Calculated properties

According to VASP (PBE, half hole), the H3CO–Si(O)(O)–O–Si–OH surface dimer at +0.5% strain has a ΔBE(O 1s) of 1.35 eV, a Si 2p CLS (left atom) of 3.86 eV and a Si 2p core-level shift of the right atom of 1.84 eV.